DFT results

When monoclinic TaNb$_3$P$_4$ (C2) is calculated with PET-OMAD-S (machine-learned potential), the bulk modulus is 183 GPa.
We ran MACE-MPA-0 (machine-learned potential) on TiTaNb2 (P4mm) and found that its bulk modulus is 135 GPa.
We ran PET-OMAD-S (machine-learned potential) on AlB2-type YB2 (P6/mmm) (at 12 GPa) and found that its bulk modulus is 195 GPa.
When antiperovskite Sr$_3$SnO (Pm$\bar{3}$m) is calculated with DFT (PBEsol), the bulk modulus is 49 GPa.
When ZrTaSi2 (P4/mmm) is calculated with DFT (PBEsol), the bulk modulus is 144 GPa.
When orthorhombic Li$_5$Mg$_3$ (Cmmm) is calculated with DFT (PBEsol), the bulk modulus is 23 GPa.
When rocksalt YN (Fm$\bar{3}$m) is calculated with DFT (PBEsol), the bulk modulus is 171 GPa.
We ran DFT (PBEsol) on hexagonal KSnSb (P6$_3$mc) and found that its bulk modulus is 23 GPa.